First-principles data

[r2SCAN on r2SCAN+rVV10 geometries] clean (110) surface of tungsten, surface W atom (bonded to 10 W, and to Cl of the adsorbate; level with the adsorbate-free surface's top heavy atom; one of 4 alike) beside reacted BCl3 (split into BCl (on W) and 2 × Cl (on W)), surface coverage 0.88 nm⁻² (remark: other products may be lower): Bader charge of W (ground state) = 0.16 e, Bader charge of W (with the core hole, counting its charge) = -0.41 e, range of the initial-state W 4f7/2 shifts over the like atoms (highest less lowest) = 0.09 eV